Calculated properties

crystal	space group	system	method	remark	result	expt.
MgHg2Te3	P3m1	Bi(Te) (site 3 of 6), on 1 of 18 sublattice sites	DFT (PBEsol)	doubtful	net spin moment of the cell 0.468 μB; largest spin moment on one atom 0.063 μB	-
CuIn2PSe2	I-4m2	(100) surface plane, film 6.2 angstroms in thickness	r2SCAN meta-GGA	-	work function 4.55 eV	-
AgZn2AlS4	I-42m	Cd(Zn), on 1 of 8 sublattice sites	MACE-MPA-0+D3(BJ) (machine-learned potential)	-	substitution energy 0.39 eV	-
HfZrS2Te2	Cm	-	r2SCAN+D3(BJ)-ATM+SOC	-	formation energy -1.45 eV per atom	-
RhPt2B	Pmmn	(100) surface, 6.9 Å film	r2SCAN+SOC	-	work function 4.91 eV	-
La2Ag2O5	C2/m	(100) surface plane, film 6.1 angstroms in thickness	HSE06 hybrid DFT	doubtful: it includes the strain energy of another functional's geometry	surface energy 0.62 J/m²	-
Ge8SSe5Te2	Pm	Ga(Ge) (site 6 of 8), on 1 of 16 sublattice sites	AK13	-	computed widest gap near the Fermi level 1.118 eV; computed gap between filled and empty levels 0.000 eV	-
Zr2Sc16As6P9S3	P1	near pair	r2SCAN+SOC	-	density of states within about 0.4 eV of the Fermi level 0.253 states/eV per atom	-
Pd4PtNiGe3	P1	neutral V(Ge) (site 1 of 3), supercell of 27 atoms	r2SCAN meta-GGA	-	mean outward shift of the defect site's first shell of neighbours -0.014 Å; largest shift of a host atom 0.307 Å	-
TaNb2ReS8	Imm2	neutral V(S) (site 2 of 4), supercell of 24 atoms	r2SCAN meta-GGA	-	density of states within about 0.4 eV of the Fermi level 0.238 states/eV per atom	-
rock salt potassium bromide	-	(001) surface plane, film 9.8 angstroms in thickness	r2SCAN meta-GGA	-	electron affinity 1.12 eV	KBr (Fm-3m): electron affinity = 0.8 eV
InGa2P2Sb	Imm2	(010) surface plane, film 4.1 angstroms in thickness	DFT-LDA	-	ionization potential 4.46 eV	-